rock-salt tantalum(IV) carbide was studied in revPBE, where its enthalpy of formation equals -0.65 eV per atom. Measurements on it find a formation enthalpy of -142.7 kJ/mol (cubic, 298 K). InLiCs₂I₆ [P4/mmm, No. 123] was studied in PBE+D3(BJ) (remark: doubtful: it includes the strain energy of another functional's geometry), where its enthalpy of formation equals -1.36 eV per atom. Within PBEsol, HfZrGe2O8 [Amm2] is found to have an enthalpy of formation of -2.43 eV per atom. Mo₃NbS₄Se₄ [P3m1, No. 156] was studied in PBE+D3(BJ), where its enthalpy of formation equals -0.89 eV per atom.